DFT results

| Formula | Space group | Case | Method | Remark | Result |
|---|---|---|---|---|---|
| a Si dangling bond (backed by two Si and one O) with added S near the interface of HfO2/SiO2 on Si(001) | - | 0.6 Å into the Si from interface 1, the upper (001) face of Si against SiO2 | r2SCAN | one site in one model; the site was built around H, so may be tight; a lower structure may be missing; the passivant also bonds to other atoms; a nearby site is lower; a lower state of another sort isn't counted; not checked against measurements | binding energy (positive if bound) relative to a free S atom (charge +1 before and after) 2.86 eV |
| bare monoclinic ZrO2(001) | - | ordered monolayer of the alcohol C8H18O (R-OH → RO* + H*, R = octyl, H* on a surface anion), 2.48 molecules per nm², 2 per cell | rev-vdW-DF2 | this kind of calculation missed its lab check; such tilts were far too large | mean tilt of the tails from the surface normal 64.5 degrees |
| amorphous In-Ga-Zn oxide (In:Ga:Zn = 1:1:4) | - | O atom (bonded to 1 In and 3 Zn; 3.17 Å from the defect) at an O vacancy holding one H (charge -1; as H on metal; the missing O was bonded to 1 In and 2 Zn; nearest metals Zn at 1.6 Å, Zn at 1.8 Å, In at 1.8 Å, Zn at 2.8 Å and In at 2.9 Å) | r2SCAN | such values missed their lab check; a learned potential made the glass; metals trap two of the electrons, and in HSE06 such forms are almost never as stable as charge +1 | quadrupole coupling C_Q of ¹⁷O -1.60 MHz; field-gradient asymmetry η 0.24 |
| wurtzite AlN | - | Mo_Al defect, charge -1, spin 2, about C1 symmetry, nucleus: N with 3 Al at 1.82 to 1.84 Å and 1 Mo at 2.18 Å, 2.18 Å from the atom with the most spin | PBEsol on HSE06 geometries | the sign means little, as η is near 1 | quadrupole coupling eQVzz/h of ¹⁴N 0.37 MHz |
| In2O3 | Ia-3 | C-type structure, uniaxial tensile stress along [110] | RPBE | - | true tensile stress (at 1% tensile strain) 1.39 GPa; true tensile stress (at 2.5% tensile strain) 3.33 GPa; true tensile stress (at 5% tensile strain) 6.21 GPa; true tensile stress (at 7.5% tensile strain) 8.60 GPa; true tensile stress (at 10% tensile strain) 10.5 GPa; true tensile stress (at 12.5% tensile strain) 11.6 GPa |
| As in the Mo Σ17 (530)[001] symmetric tilt GB (bcc) | - | one impurity atom per 0.87 nm² | r2SCAN | this method missed its lab check | segregation energy from a substitutional site in bulk Mo (negative if bound) (most stable site) -1.03 eV |
| ferroelectric orthorhombic (Pca2_1) ZrO2 (001) film sandwiched between short-circuited VO2-terminated SrVO3(001) electrodes | - | 8 cation planes, electrodes of cubic perovskite SrVO3 strained to the film lattice, abrupt interfaces and one polar domain, P referenced to centrosymmetric cubic fluorite | spin-polarized r²SCAN+rVV10 on geometries relaxed without spin | the same calculation in r2SCAN+rVV10 missed its lab check; the electrode is strained by up to 6.3%; an electrode reconstructed; sensitive to spin; includes any change in the interface's bonding | change in the electron barrier on polarization switching (pointing away from the electrode minus toward it) -1.12 eV |
| clean W(110) surface | - | surface W atom (bonded to 10 W, and to O and C of the adsorbate; 0.1 Å above the adsorbate-free surface's top heavy atom; one of 2 alike) beside intact adsorbed RuCpEt(CO)2, surface coverage 0.88 nm⁻² | r²SCAN on r²SCAN+rVV10 geometries | - | Bader charge of W (ground state) 0.42 e; Bader charge of W (with the core hole, counting its charge) -0.17 e |